First-principles data

We ran DFT-PBEsol on a Ga(Sn) center (12-fold site) in Ag₃Cd₃Sn₂ in Pmm2 (25% Ga doping) and found that its density of states within about 0.4 eV of the Fermi level is 0.326 states/eV per atom. We ran DFT (r2SCAN) on C15 ZrV₂ and found that its density of states within about 0.4 eV of the Fermi level is 1.836 states/eV per atom. When Ti4C3N in R-3m is calculated with DFT-PBE, the density of states within about 0.4 eV of the Fermi level is 0.213 states/eV per atom. We ran DFT-PBE on TiSnSe in P3m1 and found that its density of states within about 0.4 eV of the Fermi level is 0.620 states/eV per atom. We ran DFT-PBE on a Zn(Cu) center in YPtCu₄ in F4̄3m (substituted fraction x = 1/16) and found that its density of states within about 0.4 eV of the Fermi level is 0.479 states/eV per atom. When a neutral V(O) center (next to 2 Nb) in Sr₂NbTiO₆ in P4/mmm (30 atoms per supercell) is calculated with DFT (r2SCAN), the density of states within about 0.4 eV of the Fermi level is 0.259 states/eV per atom. When a Ga(Si) center (5-fold site) in LaRhSi₃ in I4mm (substituted fraction x = 1/15) is calculated with DFT-PBE (remark: doubtful: the average over energy may be far from the value at the Fermi level itself, and can even change the other way), the density of states within about 0.4 eV of the Fermi level is 0.316 states/eV per atom. We ran DFT (r2SCAN) on a P(C) center (site 3 of 5) in Ti₂NbTa₂C₅ in R3m (20% P doping) and found that its density of states within about 0.4 eV of the Fermi level is 0.400 states/eV per atom. When O substituting for N in In2NAs in P3m1 (1 in 9) is calculated with PBE+D3, the density of states within about 0.4 eV of the Fermi level is 0.197 states/eV per atom. We ran DFT-PBEsol on Ag3Cu4Al3 in P3m1 and found that its density of states within about 0.4 eV of the Fermi level is 0.247 states/eV per atom. When Si substituting for Al in fluorite-type PtAl2 in Fm-3m (1 in 16) is calculated with DFT (r2SCAN), the density of states within about 0.4 eV of the Fermi level is 0.366 states/eV per atom. When a F(N) center (site 4 of 6) in HfZrTiN₃ in P3m1 (16.7% F doping) is calculated with DFT (r2SCAN), the density of states within about 0.4 eV of the Fermi level is 0.448 states/eV per atom. When a neutral V(W) center (site 2 of 2) in Ru₂WN₃ in P3m1 (48 atoms per supercell) is calculated with DFT (r2SCAN), the density of states within about 0.4 eV of the Fermi level is 0.549 states/eV per atom. When Nb₃Ga₂ in P4/mbm is calculated with DFT-PBE, the density of states within about 0.4 eV of the Fermi level is 0.430 states/eV per atom. When Sb substituting for Si (site 3 of 3) in Pt4GeSi3 in Pm (1 in 12) is calculated with DFT-PBE, the density of states within about 0.4 eV of the Fermi level is 0.279 states/eV per atom. When Sn₃C₅ in P4̄3m is calculated with DFT (LDA), the density of states within about 0.4 eV of the Fermi level is 0.081 states/eV per atom. When a neutral Hᵢ center in Ga₁₃C₂ in R3̄m (30 atoms per supercell) is calculated with MS2, the density of states within about 0.4 eV of the Fermi level is 0.203 states/eV per atom. When Mo substituting for W in W2B in I4/mcm (1 in 16) is calculated with DFT (LDA), the density of states within about 0.4 eV of the Fermi level is 0.555 states/eV per atom. When a Cl(B) center in dicobalt boride in I4/mcm (substituted fraction x = 1/8) is calculated with DFT-PBEsol, the density of states within about 0.4 eV of the Fermi level is 1.054 states/eV per atom, the spin polarisation near the Fermi level is -50.16 % and the largest spin moment on one atom is 0.948 μB. When ZnCdTe2 in P4/mmm is calculated with DFT-PBEsol, the density of states within about 0.4 eV of the Fermi level is 0.388 states/eV per atom and the energy of mixing from CdTe and ZnTe in the Fm-3m structure is 31.55 meV/atom. We ran LDA (VWN) on NiAs-type chromium monotelluride and found that its density of states within about 0.4 eV of the Fermi level is 0.618 states/eV per atom, its spin polarisation near the Fermi level is 48.89 % and its largest spin moment on one atom is 3.636 μB. When CrTe (P63/mmc) is measured, the ordered moment is 2.45 μB (NiAs type, for Cr). When Ir4Pt2CoNiSi8 in Cm is calculated with DFT (r2SCAN), the density of states within about 0.4 eV of the Fermi level is 0.188 states/eV per atom. We ran DFT-PBEsol on Al₂MnCu in P4/mmm (remark: doubtful: the average over energy may be far from the value at the Fermi level itself, and can even change the other way) and found that its density of states within about 0.4 eV of the Fermi level is 0.489 states/eV per atom and its spin polarisation near the Fermi level is -27.27 %. We ran DFT-PBE on a neutral V(Cr) center in TiCrC₂ in R3̄m (28 atoms per supercell) and found that its density of states within about 0.4 eV of the Fermi level is 0.485 states/eV per atom.